Nb2WZn (P4/mmm) was studied in PBEsol, where its bulk modulus K equals 197 GPa.